First-principles data

the 180° domain wall on (100) in tetragonal Pb0.667Ca0.333TiO3, one random arrangement of 180 sites / PBEsol on r2SCAN+rVV10 geometries (remark: not checked against measurements; the walls aren't all flat) / γDW 170 mJ/m² / mean ΔEDW,mig (flat wall, single step) 153 mJ/m²
gas-phase dissociation TaCl4(Me-amd)⁻ → TaCl4⁻ + Me-amd, Me-amd: N,N'-dimethylacetamidinato / ωB97M-V//ωB97X-D3(BJ) (remark: not checked against measurements; a ground state's spin is unsure) / energy of dissociation at 0 K 4.10 eV